{"formula": "Ga3AlP4", "sg": "P-43m", "case": "Fe on Ga's site", "xc": "DFT-HSE06", "E(-1/0) - E_VBM [eV]": 0.77, "E_CBM - E(-1/0) [eV]": 1.53}
{"formula": "Ni3O8", "sg": "R-3", "case": "(11-20)-oriented surface, outermost layer NiO2 (out of Ni2O2), subsurface O and, on the other side, outermost layer O, subsurface Ni (out of Ni2O2) and O", "xc": "DFT-r2SCAN", "average surface energy [J/m^2]": 1.24, "azimuthally averaged mean surface stress (tensile > 0) [N/m]": 0.8}
{"formula": "2H-molybdenum disulfide", "case": "interstitial zinc atom (Zn_i)", "xc": "r2SCAN+rVV10 with HSE06 band edges", "remark": "further charges may be stable", "E(+1/+2) - E_VBM [eV]": 0.53, "E_CBM - E(+1/+2) [eV]": 0.94, "E(0/+1) - E_VBM [eV]": 0.85, "E_CBM - E(0/+1) [eV]": 0.62}
{"formula": "β-Ga2O3", "sg": "C2/m", "case": "Al on Ga's site next to Zr on Ga's site", "xc": "PBE0", "association energy for (Al_Ga–Zr_Ga)⁺¹ from Al_Ga⁰ + Zr_Ga⁺¹ (energy cost of separating the pair) [eV]": 0.03}
{"formula": "CaGe2O5", "sg": "Pbam", "case": "Ca vacancy, in the growth that favours it most", "xc": "r2SCAN with HSE06 band edges", "remark": "further charges may be stable", "formation energy ΔE_f with the Fermi level at the center of the bandgap [eV]": 3.36}
{"formula": "AlGa7As8", "sg": "F-43m", "case": "missing gallium atom (v_Ga), 4a (0, 0, 0), allowed μ_i giving the lowest defect ΔH_f", "xc": "r2SCAN with HSE06 band edges", "formation energy ΔE_f with the Fermi level at the center of the bandgap [eV]": 2.48}
{"formula": "MgTi0.625Ge0.375O3", "sg": "R-3", "case": "randomly mixed alloy", "xc": "DFT-HSE06", "computed band-gap energy [eV]": 5.24}
{"formula": "TiSrN2", "sg": "P4/nmm", "case": "titanium interstitial (Ti_i)", "xc": "r2SCAN with HSE06 band edges", "remark": "further charges may be stable", "E(+3/+4) - E_VBM [eV]": 1.85, "E_CBM - E(+3/+4) [eV]": 0.11, "E(+2/+3) - E_VBM [eV]": 1.89, "E_CBM - E(+2/+3) [eV]": 0.06, "E(+1/+2) - E_VBM [eV]": 1.93, "E_CBM - E(+1/+2) [eV]": 0.03}